Computed values

crystal & symmetry & functional & result \\
\hline
K$_{2}$PmSmSe$_{4}$ (potassium promethium samarium selenide) & #10 & r²SCAN+rVV10 & conduction-band density-of-states effective mass 1.2 m₀; electron effective density of states (Nc) at 300 K 3.4e+19 per cm³; energy difference between the first and second conduction bands 0.01 eV; hole effective mass 0.74 m₀; hole density-of-states effective mass 1.4 m₀; 300 K effective density of valence-band states N$_{V}$ 4e+19 per cm³ \\
SrMg$_{2}$CrH$_{8}$ (strontium magnesium chromium hydride) & #164 & r2SCAN & mean atoms-in-molecules (AIM) charge on Sr 1.55 e; mean atoms-in-molecules (AIM) charge on Mg 1.66 e; mean atoms-in-molecules (AIM) charge on Cr 0.75 e; mean atoms-in-molecules (AIM) charge on H -0.70 e \\
Hg$_{3}$ZrTe$_{2}$Br$_{6}$ & #12 & r²SCAN+rVV10 & DOS-weighted average of E − E$_{VBM}$ over occupied Te 5p states -1.68 eV; number of electrons in occupied 4p states per Br atom 5.5; DOS-weighted average of E − E$_{VBM}$ over occupied Br 4p states -1.78 eV \\
Ni$_{2}$RhPtSi$_{2}$ (nickel rhodium platinum silicide) & #99 & r2SCAN & average Bader volume of Ni 10.6 Å³; average Bader volume of Rh 15.8 Å³; average Bader volume of Pt 18.2 Å³; average Bader volume of Si 9.4 Å³ \\